compound, symmetry, system, method, remark, result
Ta2N (ditantalum nitride), P-31m, Mo atom occupying a Ta lattice site, r2SCAN, not checked against measurements, solution energy of Mo relative to bulk Mo and bulk Ta 1.07 eV
"AlN(10-10) from a bare start, with 1.1 N per nm² substituted, each by 3 Br", -, "removal of one surface atom as AlBr3(g), 0.93 nm² cell", rev-vdW-DF2//r2SCAN+rVV10, not checked against measurements; an upper bound, "energy required for removal at the least strongly held site found, any ligands being taken from the surface 6.59 eV"
AbA BaB AcA CaC stacking configuration of 4-layer WSe2, -, "sites lettered from the bottom, anions in capitals", HSE06-D3(BJ) on r2SCAN+rVV10 geometries, not checked against measurements, potential step (top vacuum minus bottom vacuum) -46.5 mV; vertical electric polarisation P_2D (upwards taken as positive) -0.412 pC/m
gaseous Mn(thd)2, -, "thd: 2,2,6,6-tetramethyl-3,5-heptanedionato", PBE0-D3(BJ), -, distance from the central Mn to the ligand O atom 2.015 Å; intrinsic atomic orbital (IAO) charge of the central Mn atom 1.41 e; Bader partial charge on the Mn centre 1.54 e
the gas-phase ion-pair formation e⁻ + W(CO)5(NCMe) → W(CO)4(NCMe)⁻ + CO⁺ + e⁻, -, NCMe: acetonitrile, B2GP-PLYP-D3(BJ)//ωB97X-D3(BJ), not checked against measurements, reaction threshold energy from thermochemistry at 0 K 14.69 eV
gas-phase reaction As(OiPr)3 → As(OH)(OiPr)2 + propene, -, -, ωB97M(2)//PBE0-D3(BJ), not checked against measurements, ΔH(298 K) of reaction 64.3 kJ/mol
Au, Fm-3m, "free-standing 0.56 nm diameter [111] nanowire, 10 atoms per repeat", PBEsol on rescaled r2SCAN geometries, not checked against measurements; partly reconstructed from the ideal cut, formation energy per atom relative to the parent bulk crystal at 0 K 1.000 eV per atom; excess energy per unit nominal surface area at 0 K 1.30 J/m2
deprotonation of [NbO(C2H4NO2)(OH)2(H2O)] to [NbO(C2H4NO2)(OH)3]⁻ and H⁺ in aqueous solution, -, "ligand, in any protonation state: glycinate", ωB97M-V/SMD//B3LYP-D4 with 12 explicit outer waters plus a DLPNO-CCSD(T) correction found without them, the same calculation in ωB97M-V/SMD missed its lab check; the method's mean absolute error on like measurements is 1.9 log units, acid dissociation constant (pKa) at 25 °C 5.4
clean Cu(111), -, "O atom (in ClMoO2; bonded to Mo, and to Cu of the surface; one of 2 alike) of the adsorbed product of the step MoO2Cl2 → MoO2Cl* + Cl*, coverage 1.14 per nm²", PBEsol ΔSCF on r2SCAN+rVV10 geometries, "its lab check passed, but had no case like this; the product may have lower forms", Fermi-referenced O 1s XPS binding energy calibrated to a single measured peak 530.25 eV
Si-O bond breaking by HF(aq) in SiO2 modeled as a Si(OH)2F-OSi(OH)3 cluster, -, "3 further explicit waters, etchant at 1 mol/L, associative path", PBE0-D3(BJ)/SMD//B3LYP-D4, this method missed its lab check, "free energy of the pre-reaction complex with respect to the isolated reactants at 25 °C 1.5 kJ/mol; free energy of the Si–F bond-forming transition state TS1 relative to the isolated reactants at 25 °C 35.2 kJ/mol; Gibbs free energy of the first intermediate (adduct) relative to the separated reactants at 25 °C 15.7 kJ/mol; free energy of the hydrogen-transfer transition state TS2 with respect to the isolated reactants at 25 °C 36.2 kJ/mol; ΔG(separated reactants → adduct Int2) at 25 °C 33.9 kJ/mol; G_rel of the 3rd TS (Si-O bond-breaking step, T = 25 °C, zero at isolated reactants) 42.0 kJ/mol"
amorphous indium gallium zinc oxide with an atomic ratio of In:Ga:Zn = 5:1:3, -, "In atom (bonded to 6 O at 2.08 to 2.43 Å), defect-free, quenched sample 2", r2SCAN, "such values missed their lab check, which had only other elements; a learned potential made the glass", ¹¹⁵In NQCC (C_Q) -253 MHz; EFG asymmetry parameter η 0.24
Al(N(CH3)2)Br2 adsorbed on Al-terminated Al3Ti(110), -, -, rev-vdW-DF2, this method missed its lab check, "adsorption energy E_ads (negative = bound) -2.57 eV; reaction energy of formation from solid aluminum and the gases HBr, CH4, NH3 and H2 -3.09 eV"
"ionizing electron collision with gas-phase C2F5CH=CH2 that yields the CH2CHCF2CF2 cation, a neutral F atom and 2 free electrons", -, "parent molecule: 3,3,4,4,4-pentafluoro-1-butene", PBE0-D3(BJ)//ωB97X-D3(BJ), -, reaction threshold energy from thermochemistry at 0 K 13.50 eV
gaseous MoF(NH2), -, name: amidofluoromolybdenum, ωB97M-V//ωB97X-D3(BJ), -, positive-ion energy change on relaxing from the neutral's geometry -0.28 eV
amorphous Al2O3 with 7.2 OH/nm², -, "reaction O-[C6H15Si]* + MoO2Cl2 → O-MoOCl2(O[C6H15Si])* at a full inhibitor layer of butyl(dimethylamino)dimethylsilane (bound by SiMe2(nBu)(NMe2) + H* → SiC6H15* + C2H7N; 2.7 per nm²), 1.11 nm² cell, gas at 10 Pa", transition-state theory on ωB97M-V//r2SCAN+rVV10, not checked against measurements; a higher saddle may lie on the way; an unconfirmed saddle; one patch of a glass that a learned potential made; the slab has a lower form; with estimated vibrations, "Arrhenius parameter E_a for the rate constant from the adsorbed state at 400 °C 1.19 eV; lg(k/s⁻¹) for the reaction starting from the adsorbed state, 400 °C 2.5; log10 of the backward rate constant (s⁻¹) at 400 °C 2.9; log10 of the forward turnover frequency in s⁻¹ at 400 °C, neglecting the reverse reaction -7.1"
clean (11-20)-oriented GaN surface, -, "reaction Mg (adatom) + Ga (top layer) → Mg (top layer) + Ga (adatom) (an adatom's exchange into the top layer), 1.14 nm² cell", transition-state theory on RPBE//r2SCAN+rVV10, not checked against measurements, lg(k/s⁻¹) at 700 °C 9.9; lg(k/s⁻¹) at 900 °C 10.4; lg(k/s⁻¹) at 1100 °C 10.8